* second transition state in the aqueous cleavage of the Si-P bond of SiH2(OH)-PH2 (a cluster model of phosphorus-doped silicon) by water (helped by NH3), 3 further explicit waters, etchant at 1 mol/L, associative path; at this point: Si-P breaks: ωB97M-V/SMD//B3LYP-D4 WBI of the Si–P bond to the leaving group 0.31, central Si atomic charge (IAO) 1.27 e, IAO charge on the leaving P -0.66 e